## Sr2PdO4 (Cmmm)
vdW-DF3-opt1 results
lowest zone-centre optic mode frequency (negative when imaginary): 92.19 1/cm

## Ba2Br5 (Ibam), -0.75% biaxial strain in the (001) plane
rev-vdW-DF2 results
volume per atom: 33.0 Å3/atom